Computed values

With transition-state theory on optB88-vdW//r2SCAN+rVV10 (no better than guessing on published processes), we obtain for the initial uptake of tricarbonyl(trimethylenemethane)ruthenium after the inhibitor aniline (100 Pa; a layer with a one-molecule gap in each cell wherever it stays) on bare NiSi(010), in the setting Pnma, whose b is the shortest axis versus amorphous SiO2 with 4.1 OH per nm² (at 10 Pa precursor) (remark: r2SCAN+rVV10 missed its lab check on sticking probabilities; first steps on ideal surfaces, not a film's selectivity; one patch of a glass that a learned potential made; the reference surface relaxed to a lower form; the slab has a lower form; this approach missed its lab check on selectivity; uptake on NiSi(010) is rough) a log10 of the uptake rate ratio, NiSi(010) versus SiO2, 150 °C of -1.5.